First-principles data

α-cristobalite SiO2(101) with 4.9 OCH3 per nm² and adsorbed H2O, coverage 0.61 per nm², intact
functional: HSE06-D3//r2SCAN+rVV10
remark: not checked against measurements; at best metastable, as a reacted form is lower in r2SCAN+rVV10
adsorption energy (negative if bound): -0.40 eV

glassy InGaZnO4, O atom (neighbours In at 2.13 Å (which has 5 O), Ga at 2.17 Å (5 O), In at 2.21 Å (5 O), In at 2.25 Å (6 O); 2.35 Å from the defect) at an O vacancy (charge +2; the missing O was bonded to 3 In and 1 Zn; nearest metals In at 2.2 Å, In at 2.4 Å, Zn at 2.5 Å, In at 2.5 Å and Zn at 3.1 Å)
functional: HSE06 ΔSCF on r2SCAN geometries
remark: not checked against measurements; a learned potential made the glass; without the cell's charged background, about 0.2 eV higher per unit of positive charge
core-level O 1s binding-energy shift (relative to its element's mean in the defect-free film): 0.38 eV

gaseous HfO, name: hafnium monoxide
functional: ωB97M-V//ωB97X-D3(BJ)
Hf 5d share of the extra electron's orbital in the relaxed anion: 96 %
root-mean-square radius of the extra electron's orbital in the relaxed anion: 1.6 Å

H2S adsorbed on TiN(111), with a full layer of O in the places of the next N, coverage 1.08 per nm², intact
functional: r2SCAN+rVV10
remark: an idealized termination
net Bader charge on the adsorbate: 0.01 e
work function change on adsorption: -0.10 eV

gas-phase DEA reaction CHF2CHF2 + e⁻ → CHF2CHF + F⁻, parent molecule: 1,1,2,2-tetrafluoroethane
functional: r2SCAN-D4//ωB97X-D3(BJ)
remark: not checked against measurements
thermochemical threshold energy at 0 K: 1.63 eV

O vacancy close to the Al0.25Ga0.75N(0001)/Al2O3 interface, 1.7 Å into the amorphous Al2O3 from interface 2, the N face, (000-1), of Al0.25Ga0.75N against Al2O3, at a site bonded to 3 Al
functional: DFT-HSE06
remark: one site in one model
net spin moment (charge state +2): 0.00 μB
shortest distance across the vacancy, Al-Al (charge state +2): 3.26 Å

Si2N2O (space group Cmc21), vacancy of O, in its lowest form at each charge
functional: DFT-HSE06
remark: not checked against measurements
relaxation volume (charge 0): -9.2 Å³
slope of the formation energy with tensile biaxial strain in the (001) plane (charge 0): 227 meV/%
slope of the formation energy with tensile strain under uniaxial stress along [100] (charge 0): 160 meV/%

chlorinated (-111) facet of m-HfO2 carrying 9.2 Cl per square nanometre, reaction Hf(acac)3* + Cl* → Hf vacancy + HfCl(acac)3(g) at a top Hf atom (originally bonded to 4 O and 3 Cl), 1.31 nm² cell
functional: ωB97M-V//r2SCAN+rVV10
remark: not checked against measurements; a state may be metastable; crowded by its periodic images; includes the strain of a crowded layer; may include a rearrangement of the surface
desorption energy of the etch product: 2.16 eV